Relaxed structures from a DFT study of the gas-phase abstraction Rh(EtCp)(chd) + CH3 → Rh(cyclo[C(CH2CH2)CHCHCHCH])(chd) + CH4; chd: 1,3-cyclohexadiene

They can include metastable forms and fragments. Learned potentials proposed many of the starting structures.

The reactants' complex (14 C, 20 H and 1 Rh atoms, doublet), relaxed in ωB97X-D3(BJ):
35
pbc="F F F"
Rh 0.086 0.383 0.641
C -1.265 -0.165 -2.778
H -0.849 -1.005 -2.2
H -1.386 -0.488 -3.824
H -2.267 0.049 -2.376
C -0.35 1.056 -2.682
H -0.753 1.867 -3.314
H 0.642 0.81 -3.094
C -0.171 1.582 -1.282
C 1.053 1.981 -0.677
H 2.04 1.905 -1.134
C 0.771 2.473 0.635
H 1.504 2.855 1.344
C -0.65 2.445 0.833
H -1.19 2.803 1.708
C -1.219 1.858 -0.336
H -2.282 1.684 -0.502
C 1.222 -1.235 1.317
H 2.26 -1.365 1.003
C 0.13 -1.704 0.518
H 0.299 -2.214 -0.434
C -1.156 -1.287 0.991
H -1.993 -1.439 0.299
C -1.513 -1.379 2.466
H -1.79 -2.419 2.718
H -2.409 -0.766 2.65
C -0.338 -0.889 3.328
H 0.008 -1.68 4.019
H -0.646 -0.041 3.958
C 0.815 -0.445 2.442
H 1.613 0.103 2.957
C 2.447 -1.332 -2.297
H 2.037 -0.684 -1.519
H 1.784 -1.76 -3.052
H 3.515 -1.557 -2.325
